* CMgMoNi$_{2}$ (#123): GGA-PBEsol elastic constant C13 87.13 GPa, elastic constant C33 524.2 GPa, elastic constant C44 67.64 GPa, largest spin moment on one atom 0.418 μB, Poisson's ratio (Hill average) 0.296, longitudinal speed of sound in a polycrystal 6.783 km/s